Computed values

When a free-standing TiO2(100) thin film (rutile, P42/mnm, 3 cation layers) (before adsorption) is calculated with one-shot HSE06 on r2SCAN+rVV10 orbitals and geometries (remark: not checked against measurements; one-shot gaps come out too wide in this compound; the k-mesh can miss a band edge), the E_vac − E_CBM(bulk) averaged over both faces is 4.67 eV.